First-principles data

compound	space group	case	method	remark	result
C11b Ni₂Ta	-	(110)-oriented surface, terminated by Ni2Ta over Ni2Ta	r²SCAN	-	workfunction 4.81 eV
Zn₂TaN₃ (zinc tantalum nitride)	No. 36	Zn_N, Wyckoff site 4a, x = 0, y = 0.35, z = 0.86	r2SCAN with HSE06 band edges	further charges may be stable	zero-phonon line for hole capture in charge state +1 1.78 eV; relaxation energy for hole capture in charge state +1 0.69 eV; peak emission energy Eem for hole capture at charge +1 (if radiative) 1.10 eV; emission linewidth at room temperature for hole capture by the +1 charge state 0.48 eV
Bi₃S₂Te	No. 164	(0001)-oriented surface, terminated by S over Bi	r2SCAN+rVV10	-	surface energy γ 0.15 J m⁻²
CuAu-I ordered InGaAs2	P-4m2	Si on Ga's site next to a vacancy of In, an ordered alloy	HSE06	Si_Ga–v_In(-1) can rearrange into a lower defect; Si_Ga–v_In(-2) can rearrange into a lower defect; Si_Ga–v_In can rearrange into a lower defect	(2-/-) double acceptor level above the valence band 0.48 eV; (2-/-) double acceptor level below the conduction band 0.15 eV
wurtzite AlAs	-	Al_As	r2SCAN with HSE06 band edges	-	(2-/-) double acceptor level above the valence band 1.62 eV; (2-/-) double acceptor level below the conduction band 0.77 eV
SrCa19	P4/mmm	(001) surface, ending in 2 Ca over 2 Ca, 2 Ca, 2 Ca, 2 Ca, 2 Ca, 2 Ca, 2 Ca and 2 Ca and, on the other side, ending in SrCa over 2 Ca	r²SCAN	-	mean specific surface energy 0.46 J m⁻²; mean tensile surface stress averaged over in-plane directions 0.2 N/m
LiTa3O8	C2/c	Mn on Li's site	r2SCAN with HSE06 band edges	further charges may be stable	(+/2+) double donor level above the valence band 2.38 eV; (+/2+) double donor level below the conduction band 2.56 eV
Mo₂B₃ (molybdenum boride)	No. 63	(010)-oriented surface, terminated by Mo over B	r²SCAN	-	surface energy γ 2.57 J m⁻²